CuPdO2 [Pmmm], temperature: 300 by r2SCAN+U → 4-phonon to total scattering rate ratio τ<sub>4ph</sub>⁻¹/τ<sub>tot</sub>⁻¹ for heat-carrying modes (phonon BTE, r2SCAN+U, 300 K) 9.7 %, MFP above which phonons contribute half of κ<sub>L</sub> at room temperature from the Boltzmann transport equation with r²SCAN+U 85.3 nm, gain in phonon thermal conductivity at room temperature with a single isotope per element (r2SCAN with a Hubbard U) 7.0 %
MnAlBO<sub>4</sub> [Pnma, #62], temperature: 300 by r2SCAN+U → 4-phonon to total scattering rate ratio τ<sub>4ph</sub>⁻¹/τ<sub>tot</sub>⁻¹ for heat-carrying modes (phonon BTE, r2SCAN+U, 300 K) 4.8 %, MFP above which phonons contribute half of κ<sub>L</sub> at room temperature from the Boltzmann transport equation with r²SCAN+U 29.6 nm
Mg3MnO4 [Pm-3m], temperature: 300 by r2SCAN+U → 4-phonon to total scattering rate ratio τ<sub>4ph</sub>⁻¹/τ<sub>tot</sub>⁻¹ for heat-carrying modes (phonon BTE, r2SCAN+U, 300 K) 8.0 %, MFP above which phonons contribute half of κ<sub>L</sub> at room temperature from the Boltzmann transport equation with r²SCAN+U 103.6 nm
Cu<sub>2</sub>ZnO<sub>4</sub> [I4<sub>1</sub>/amd, #141] by r2SCAN+U → 4-phonon to total scattering rate ratio τ<sub>4ph</sub>⁻¹/τ<sub>tot</sub>⁻¹ for heat-carrying modes (phonon BTE, r2SCAN+U, 300 K) 7.2 %
CuBeO<sub>2</sub> [P4<sub>2</sub>/mmc, #131], temperature: 300 by r2SCAN+U → 4-phonon to total scattering rate ratio τ<sub>4ph</sub>⁻¹/τ<sub>tot</sub>⁻¹ for heat-carrying modes (phonon BTE, r2SCAN+U, 300 K) 4.0 %, MFP above which phonons contribute half of κ<sub>L</sub> at room temperature from the Boltzmann transport equation with r²SCAN+U 67.9 nm, gain in phonon thermal conductivity at room temperature with a single isotope per element (r2SCAN with a Hubbard U) 4.9 %
CdZnMn<sub>2</sub>O<sub>4</sub> [I-4, #82], temperature: 300, grain: 50 by r2SCAN+U → 4-phonon to total scattering rate ratio τ<sub>4ph</sub>⁻¹/τ<sub>tot</sub>⁻¹ for heat-carrying modes (phonon BTE, r2SCAN+U, 300 K) 14.5 %, MFP above which phonons contribute half of κ<sub>L</sub> at room temperature from the Boltzmann transport equation with r²SCAN+U 45.7 nm, r2SCAN+U lattice thermal conductivity at room temperature for a grain size of 50 nm, normalized to the bulk value 54 %
NiSi(BO<sub>3</sub>)<sub>2</sub> [R-3, #148], temperature: 300 by r2SCAN+U → 4-phonon to total scattering rate ratio τ<sub>4ph</sub>⁻¹/τ<sub>tot</sub>⁻¹ for heat-carrying modes (phonon BTE, r2SCAN+U, 300 K) 3.7 %, MFP above which phonons contribute half of κ<sub>L</sub> at room temperature from the Boltzmann transport equation with r²SCAN+U 56.7 nm
CuPtO2 [Pmna], temperature: 300 by r2SCAN+U → 4-phonon to total scattering rate ratio τ<sub>4ph</sub>⁻¹/τ<sub>tot</sub>⁻¹ for heat-carrying modes (phonon BTE, r2SCAN+U, 300 K) 14.0 %, MFP above which phonons contribute half of κ<sub>L</sub> at room temperature from the Boltzmann transport equation with r²SCAN+U 198.0 nm, gain in phonon thermal conductivity at room temperature with a single isotope per element (r2SCAN with a Hubbard U) 2.3 %
La<sub>2</sub>NiHfO<sub>6</sub> [P2<sub>1</sub>/c, #14], temperature: 300 by r2SCAN+U → 4-phonon to total scattering rate ratio τ<sub>4ph</sub>⁻¹/τ<sub>tot</sub>⁻¹ for heat-carrying modes (phonon BTE, r2SCAN+U, 300 K) 5.1 %, MFP above which phonons contribute half of κ<sub>L</sub> at room temperature from the Boltzmann transport equation with r²SCAN+U 48.1 nm
MgCr2O4 [Fd-3m], temperature: 300 by r2SCAN+U → 4-phonon to total scattering rate ratio τ<sub>4ph</sub>⁻¹/τ<sub>tot</sub>⁻¹ for heat-carrying modes (phonon BTE, r2SCAN+U, 300 K) 3.6 %, MFP above which phonons contribute half of κ<sub>L</sub> at room temperature from the Boltzmann transport equation with r²SCAN+U 251.1 nm
FeF<sub>4</sub> [R-3c, #167], temperature: 300 by r2SCAN+U → 4-phonon to total scattering rate ratio τ<sub>4ph</sub>⁻¹/τ<sub>tot</sub>⁻¹ for heat-carrying modes (phonon BTE, r2SCAN+U, 300 K) 17.3 %, MFP above which phonons contribute half of κ<sub>L</sub> at room temperature from the Boltzmann transport equation with r²SCAN+U 18.3 nm
CuPd4O5 [Ama2], temperature: 300 by r2SCAN+U → 4-phonon to total scattering rate ratio τ<sub>4ph</sub>⁻¹/τ<sub>tot</sub>⁻¹ for heat-carrying modes (phonon BTE, r2SCAN+U, 300 K) 9.0 %, MFP above which phonons contribute half of κ<sub>L</sub> at room temperature from the Boltzmann transport equation with r²SCAN+U 148.4 nm, gain in phonon thermal conductivity at room temperature with a single isotope per element (r2SCAN with a Hubbard U) 8.5 %
BiMn2O5 [Pbam], temperature: 300 by r2SCAN+U → 4-phonon to total scattering rate ratio τ<sub>4ph</sub>⁻¹/τ<sub>tot</sub>⁻¹ for heat-carrying modes (phonon BTE, r2SCAN+U, 300 K) 5.3 %, MFP above which phonons contribute half of κ<sub>L</sub> at room temperature from the Boltzmann transport equation with r²SCAN+U 50.8 nm
La3Ni2TaO9 [P21/c], temperature: 300 by r2SCAN+U → 4-phonon to total scattering rate ratio τ<sub>4ph</sub>⁻¹/τ<sub>tot</sub>⁻¹ for heat-carrying modes (phonon BTE, r2SCAN+U, 300 K) 4.5 %, MFP above which phonons contribute half of κ<sub>L</sub> at room temperature from the Boltzmann transport equation with r²SCAN+U 36.0 nm
Ni<sub>2</sub>SiO<sub>4</sub> [Fd-3m, #227], temperature: 300 by r2SCAN+U → 4-phonon to total scattering rate ratio τ<sub>4ph</sub>⁻¹/τ<sub>tot</sub>⁻¹ for heat-carrying modes (phonon BTE, r2SCAN+U, 300 K) 3.0 %, MFP above which phonons contribute half of κ<sub>L</sub> at room temperature from the Boltzmann transport equation with r²SCAN+U 122.4 nm
PtPdNi₂Zn₂O₈ [No. 17], temperature: 300, grain: 50 by r2SCAN+U → 4-phonon to total scattering rate ratio τ<sub>4ph</sub>⁻¹/τ<sub>tot</sub>⁻¹ for heat-carrying modes (phonon BTE, r2SCAN+U, 300 K) 3.9 %, MFP above which phonons contribute half of κ<sub>L</sub> at room temperature from the Boltzmann transport equation with r²SCAN+U 255.5 nm, r2SCAN+U lattice thermal conductivity at room temperature for a grain size of 50 nm, normalized to the bulk value 22 %
PbCuGe₂O₆ [P2₁/c], temperature: 300 by r2SCAN+U → 4-phonon to total scattering rate ratio τ<sub>4ph</sub>⁻¹/τ<sub>tot</sub>⁻¹ for heat-carrying modes (phonon BTE, r2SCAN+U, 300 K) 11.1 %, MFP above which phonons contribute half of κ<sub>L</sub> at room temperature from the Boltzmann transport equation with r²SCAN+U 20.7 nm
Tl<sub>2</sub>Ni<sub>2</sub>(SO<sub>4</sub>)<sub>3</sub> [P2<sub>1</sub>3, #198], temperature: 300 by r2SCAN+U → 4-phonon to total scattering rate ratio τ<sub>4ph</sub>⁻¹/τ<sub>tot</sub>⁻¹ for heat-carrying modes (phonon BTE, r2SCAN+U, 300 K) 23.3 %, MFP above which phonons contribute half of κ<sub>L</sub> at room temperature from the Boltzmann transport equation with r²SCAN+U 19.1 nm
Tl2Ti2GeMoO10 [Pna21], temperature: 300 by r2SCAN+U → 4-phonon to total scattering rate ratio τ<sub>4ph</sub>⁻¹/τ<sub>tot</sub>⁻¹ for heat-carrying modes (phonon BTE, r2SCAN+U, 300 K) 19.3 %, MFP above which phonons contribute half of κ<sub>L</sub> at room temperature from the Boltzmann transport equation with r²SCAN+U 0.8 nm
Ni<sub>2</sub>O<sub>3</sub> [C2/m, #12], temperature: 300 by r2SCAN+U → 4-phonon to total scattering rate ratio τ<sub>4ph</sub>⁻¹/τ<sub>tot</sub>⁻¹ for heat-carrying modes (phonon BTE, r2SCAN+U, 300 K) 3.2 %, MFP above which phonons contribute half of κ<sub>L</sub> at room temperature from the Boltzmann transport equation with r²SCAN+U 49.7 nm
Ho<sub>13</sub>Cr<sub>5</sub>Sb<sub>6</sub>O<sub>42</sub> [C2/m, #12], temperature: 300 by r2SCAN+U → 4-phonon to total scattering rate ratio τ<sub>4ph</sub>⁻¹/τ<sub>tot</sub>⁻¹ for heat-carrying modes (phonon BTE, r2SCAN+U, 300 K) 14.2 %, MFP above which phonons contribute half of κ<sub>L</sub> at room temperature from the Boltzmann transport equation with r²SCAN+U 59.7 nm
KCoO2 [Pbca], temperature: 300 by r2SCAN+U+rVV10 → 4-phonon to total scattering rate ratio τ<sub>4ph</sub>⁻¹/τ<sub>tot</sub>⁻¹ for heat-carrying modes (phonon BTE, r2SCAN+U, 300 K) 16.0 %, MFP above which phonons contribute half of κ<sub>L</sub> at room temperature from the Boltzmann transport equation with r²SCAN+U 11.1 nm
ZnCrTeO<sub>6</sub> [P4<sub>2</sub>nm, #102], temperature: 300 by r2SCAN+U → 4-phonon to total scattering rate ratio τ<sub>4ph</sub>⁻¹/τ<sub>tot</sub>⁻¹ for heat-carrying modes (phonon BTE, r2SCAN+U, 300 K) 3.7 %, MFP above which phonons contribute half of κ<sub>L</sub> at room temperature from the Boltzmann transport equation with r²SCAN+U 30.7 nm, gain in phonon thermal conductivity at room temperature with a single isotope per element (r2SCAN with a Hubbard U) 1.7 %
Zn<sub>4</sub>MnO<sub>5</sub> [I-4m2, #119], temperature: 300 by r2SCAN+U → 4-phonon to total scattering rate ratio τ<sub>4ph</sub>⁻¹/τ<sub>tot</sub>⁻¹ for heat-carrying modes (phonon BTE, r2SCAN+U, 300 K) 18.3 %, MFP above which phonons contribute half of κ<sub>L</sub> at room temperature from the Boltzmann transport equation with r²SCAN+U 92.9 nm, gain in phonon thermal conductivity at room temperature with a single isotope per element (r2SCAN with a Hubbard U) 6.4 %
GaMoF<sub>6</sub> [R-3, #148], temperature: 300 by r2SCAN+U+rVV10 → 4-phonon to total scattering rate ratio τ<sub>4ph</sub>⁻¹/τ<sub>tot</sub>⁻¹ for heat-carrying modes (phonon BTE, r2SCAN+U, 300 K) 8.2 %, MFP above which phonons contribute half of κ<sub>L</sub> at room temperature from the Boltzmann transport equation with r²SCAN+U 34.3 nm
Ni11O18 [C2/m], temperature: 300 by r2SCAN+U → 4-phonon to total scattering rate ratio τ<sub>4ph</sub>⁻¹/τ<sub>tot</sub>⁻¹ for heat-carrying modes (phonon BTE, r2SCAN+U, 300 K) 3.6 %, MFP above which phonons contribute half of κ<sub>L</sub> at room temperature from the Boltzmann transport equation with r²SCAN+U 50.7 nm
monoclinic CuO [C2/c, #15], temperature: 300 by r2SCAN+U → 4-phonon to total scattering rate ratio τ<sub>4ph</sub>⁻¹/τ<sub>tot</sub>⁻¹ for heat-carrying modes (phonon BTE, r2SCAN+U, 300 K) 7.8 %, MFP above which phonons contribute half of κ<sub>L</sub> at room temperature from the Boltzmann transport equation with r²SCAN+U 80.5 nm, gain in phonon thermal conductivity at room temperature with a single isotope per element (r2SCAN with a Hubbard U) 3.9 %
LaTi(BO<sub>3</sub>)<sub>2</sub> [P2<sub>1</sub>/m, #11], temperature: 300 by r2SCAN+U → 4-phonon to total scattering rate ratio τ<sub>4ph</sub>⁻¹/τ<sub>tot</sub>⁻¹ for heat-carrying modes (phonon BTE, r2SCAN+U, 300 K) 12.7 %, MFP above which phonons contribute half of κ<sub>L</sub> at room temperature from the Boltzmann transport equation with r²SCAN+U 9.8 nm
Mg<sub>4</sub>VO<sub>5</sub> [R-3m, #166], temperature: 300 by r2SCAN+U → 4-phonon to total scattering rate ratio τ<sub>4ph</sub>⁻¹/τ<sub>tot</sub>⁻¹ for heat-carrying modes (phonon BTE, r2SCAN+U, 300 K) 11.2 %, MFP above which phonons contribute half of κ<sub>L</sub> at room temperature from the Boltzmann transport equation with r²SCAN+U 22.5 nm, gain in phonon thermal conductivity at room temperature with a single isotope per element (r2SCAN with a Hubbard U) 9.2 %
ZnMn3Al8O16 [P-4m2], temperature: 300 by r2SCAN+U → 4-phonon to total scattering rate ratio τ<sub>4ph</sub>⁻¹/τ<sub>tot</sub>⁻¹ for heat-carrying modes (phonon BTE, r2SCAN+U, 300 K) 2.4 %, MFP above which phonons contribute half of κ<sub>L</sub> at room temperature from the Boltzmann transport equation with r²SCAN+U 67.9 nm
AlWO4 [Cmmm], temperature: 300 by r2SCAN+U → 4-phonon to total scattering rate ratio τ<sub>4ph</sub>⁻¹/τ<sub>tot</sub>⁻¹ for heat-carrying modes (phonon BTE, r2SCAN+U, 300 K) 5.5 %, MFP above which phonons contribute half of κ<sub>L</sub> at room temperature from the Boltzmann transport equation with r²SCAN+U 66.7 nm
Ba<sub>2</sub>CuUO<sub>6</sub> [I4/m, #87], temperature: 300 by r2SCAN+U → 4-phonon to total scattering rate ratio τ<sub>4ph</sub>⁻¹/τ<sub>tot</sub>⁻¹ for heat-carrying modes (phonon BTE, r2SCAN+U, 300 K) 18.3 %, MFP above which phonons contribute half of κ<sub>L</sub> at room temperature from the Boltzmann transport equation with r²SCAN+U 2.3 nm